Calculated properties

Crystal & Symmetry & Case & Method & Remark & Result \\
\hline
gas-phase reaction Ge(OMe)4 + HF → GeF(OMe)3 + MeOH & - & - & transition-state theory on PBE0-D3(BJ) & not checked against measurements; the barrier from the reactants' complex may be much higher & base-10 logarithm of the per-molecule reaction rate in s⁻¹ at 200 °C and p(co-reactant) = 100 Pa 0.0; base-10 logarithm of the per-molecule reaction rate in s⁻¹ at 300 °C and p(co-reactant) = 100 Pa 0.5; base-10 logarithm of the per-molecule reaction rate in s⁻¹ at 400 °C and p(co-reactant) = 100 Pa 0.8 \\
elemental ruthenium & P63/mmc, no. 194 & (0001)[1-100] shear at a constant hydrostatic pressure of 4 GPa, other stress components relaxed, stress and strain relative to the hydrostatic state & PBEsol & - & shear force per unit deformed area at 1.4% shear strain 2.98 GPa; shear force per unit deformed area at 3.5% shear strain 7.35 GPa; shear force per unit deformed area at 7% shear strain 13.9 GPa; shear force per unit deformed area at 10.5% shear strain 18.2 GPa; shear force per unit deformed area at 12.2% shear strain 19.2 GPa; shear force per unit deformed area at 14% shear strain 18.9 GPa \\
amorphous In-Ga-O with In:Ga = 3:1 & - & O atom (bonded to 3 In; to 4 In without the defect; 2.87 Å from the defect) at interstitial H (charge -1; as a hydroxyl; nearest metals In at 2.6 Å, In at 2.7 Å, In at 2.8 Å, In at 2.9 Å and In at 3.1 Å) & r²SCAN & such values missed their lab check; a learned potential made the glass; it may ionize in a larger cell; metals trap two of the electrons, and in HSE06 such forms are almost never as stable as charge +1 & ¹⁷O quadrupole coupling constant (C_Q) 4.77 MHz; EFG tensor asymmetry 0.29 \\
an extra Cu atom in amorphous ZrSiO4 & - & charge +1, Fermi level at mid-gap, mean over cells' lowest sites & DD-PBE0 on r²SCAN geometries & not checked against measurements; a learned potential made the glass & E_sol vs. isolated Cu atom -3.19 eV \\
S atom at the Cu/Ta2N coincidence interface with Cu(111) parallel to Ta-terminated trigonal Ta2N(0001) & - & one solute atom per 0.72 nm², with Ta2N strained -1.2% and -1.2% to fit a 13:9 surface-cell match at 13.9° rotation & PBEsol & the same calculation in r2SCAN missed its lab check; an idealized interface, with no sites tried inside the Ta2N; the conductor would break within itself first & Rice-Wang embrittlement energy per solute atom, signed negative for embrittlers and positive for cohesion enhancers, solute ending up on the Cu fracture surface -1.15 eV \\
indium gallium zinc oxide & P2/m, no. 10 & vanadium substituting for gallium, no cation disorder, net spin moment per supercell 0 μB in charge state +2 and 1 μB in charge state +1 & HSE06 & - & transition level ε(2+/+) measured from the VBM 1.54 eV; transition level ε(2+/+) measured down from the CBM 1.48 eV \\
freestanding HfO2 membrane with (112) faces and 8 cation layers, derived from the tetragonal P42/nmc polymorph & - & Miller indices referred to a 3.6 × 3.6 × 5.2 Å cell, 1 NH3 adsorbed per 36 Å² surface cell on each side & r²SCAN+rVV10 & not checked against measurements & relative energy of the parent bulk polymorph, referenced to bulk monoclinic P21/c 127.8 meV per cation \\
amorphous In-Ga-Zn oxide (In:Ga:Zn = 1:3:6) & - & Zn atom (bonded to 4 O; 3.71 Å from the defect) at an O vacancy (charge 0; the missing O was bonded to 4 Zn; nearest metals Zn at 1.6 Å, Zn at 1.7 Å, Zn at 1.8 Å, Zn at 1.9 Å and Zn at 2.7 Å) & HSE06 on r²SCAN geometries & such values missed their lab check; a learned potential made the glass & ⁶⁷Zn quadrupole coupling constant (C_Q) 26.4 MHz \\
Si(110) with a single hydrogen atom chemisorbed on each first-layer silicon atom & - & etch step (*Si)(*SiH)SiF2 + H2O(g) → (*SiH)SiF2(OH) + *SiH (H2O breaking the Si-Si back bond; once the site has reacted with 1 HF), 1.25 nm² supercell & HSE06-D3(BJ)//r²SCAN+rVV10 with a ωB97M-V cluster correction & r2SCAN+rVV10 missed its lab check on barriers; a higher saddle may lie on the way & activation barrier relative to the adsorbed reactants 0.90 eV; TS energy relative to isolated reactants 0.70 eV; backward barrier 2.34 eV \\
α-PbO2-type TiO2 supercell of 8 formula units with 1 Ti replaced by In and another 1 by V & - & most favorable arrangement found, P1 symmetry, no external stress & r²SCAN+rVV10 & not checked against measurements; the α-PbO2-type cell's phonons weren't tested & min(a, b, c) 4.571 Å; second-longest lattice constant 4.905 Å; length of the longest unit-cell vector 5.570 Å; V/Z 31.22 Å³; maximum atomic displacement from ideal positions 0.24 Å \\
clean Ga-adatom GaN(0001)-(2×2) surface & - & neutral As atom on N's site, surface cell area 1.05 nm² & r²SCAN+rVV10 & includes a rearrangement of the surface & Bader charge of the As atom (in the fourth atomic layer) -1.07 e \\
α-quartz SiO2 & P3221 & C on Si's site next to N on O's site, charge 0, spin 1/2, about C1 symmetry, nucleus: Si with 4 O at 1.61 to 1.64 Å, 3.62 Å from the atom with the most spin & r²SCAN on HSE06 geometries & - & net unpaired spin inside the atomic Voronoi polyhedron 0.002 electrons \\